cubic Mn3NTe [Pm-3m] was studied in r²SCAN, where its largest atomic moment equals 3.72 μB, its magnetisation equals 0.00 T, its size of the spin polarisation at Fermi level equals 0.00 % and its lead of parallel spins over the best other order equals -281 meV per magnetic atom. Ca4VO5 [I4/m] was studied in r2SCAN+U, where its largest atomic moment equals 2.29 μB, its magnetisation equals 0.00 T and its lead of parallel spins over the best other order equals -26 meV per magnetic atom.